Computed values

According to r2SCAN, Mn3Ge2Sb8 in R-3 has a maximum atomic magnetic moment μ_max of 3.96 μB, a magnetic polarization J of 0.38 T, an absolute spin polarisation at the Fermi level of 88 % and an E(lowest non-FM order) − E(FM) of 29 meV per magnetic atom.

According to r2SCAN, LaCrC2 in P63/mmc has a maximum atomic magnetic moment μ_max of 1.55 μB, a magnetic polarization J of 0.00 T, an absolute spin polarisation at the Fermi level of 0.00 % and an E(lowest non-FM order) − E(FM) of -83 meV per magnetic atom.

At the r2SCAN level, Ag2CrSi in P4/nmm (remark: the magnetic order is undecided) shows a maximum atomic magnetic moment μ_max of 3.27 μB, a magnetic polarization J of 0.08 T and an absolute spin polarisation at the Fermi level of 22 %.

According to r2SCAN, ScCoIn2 in Fm-3m has a maximum atomic magnetic moment μ_max of 1.66 μB, a magnetic polarization J of 0.00 T, an absolute spin polarisation at the Fermi level of 0.00 % and an E(lowest non-FM order) − E(FM) of -103 meV per magnetic atom.

According to r2SCAN+rVV10, LaCr3As3 in Pnma has a maximum atomic magnetic moment μ_max of 3.27 μB, a magnetic polarization J of 0.00 T, an absolute spin polarisation at the Fermi level of 0.00 % and an E(lowest non-FM order) − E(FM) of -115 meV per magnetic atom.

At the r2SCAN level, Ba5Ru2O10 in P6_3/mmc shows a maximum atomic magnetic moment μ_max of 1.43 μB, a magnetic polarization J of 0.00 T and an E(lowest non-FM order) − E(FM) of -43 meV per magnetic atom.

At the r2SCAN+rVV10 level, MoSn3As6 in R-3m shows a maximum atomic magnetic moment μ_max of 1.80 μB, a magnetic polarization J of 0.00 T, an absolute spin polarisation at the Fermi level of 0.00 % and an E(lowest non-FM order) − E(FM) of -53 meV per magnetic atom.

According to r2SCAN+rVV10, Bi2ZnFe2O7 in P2_1 has a maximum atomic magnetic moment μ_max of 3.61 μB, a magnetic polarization J of 0.00 T and an E(lowest non-FM order) − E(FM) of -158.9 meV per magnetic atom.

According to r2SCAN, La7B in P-31m (remark: the magnetic order is undecided) has a maximum atomic magnetic moment μ_max of 0.18 μB, a magnetic polarization J of 0.00 T, an absolute spin polarisation at the Fermi level of 15 % and an E(lowest non-FM order) − E(FM) of 0.0 meV per magnetic atom.

According to r2SCAN+rVV10, TaFe2As3 in P2_1/m has a maximum atomic magnetic moment μ_max of 2.39 μB, a magnetic polarization J of 0.00 T, an absolute spin polarisation at the Fermi level of 0.00 % and an E(lowest non-FM order) − E(FM) of -67 meV per magnetic atom.

According to r2SCAN, BaLa5Ir3 in P21/m (remark: the magnetic order is undecided) has a maximum atomic magnetic moment μ_max of 0.17 μB, a magnetic polarization J of 0.00 T, an absolute spin polarisation at the Fermi level of 0.00 % and an E(lowest non-FM order) − E(FM) of -3 meV per magnetic atom.

According to r2SCAN+rVV10, NiTi2Te5 in C2/m has a maximum atomic magnetic moment μ_max of 0.58 μB, a magnetic polarization J of 0.00 T, an absolute spin polarisation at the Fermi level of 0.00 % and an E(lowest non-FM order) − E(FM) of -9 meV per magnetic atom.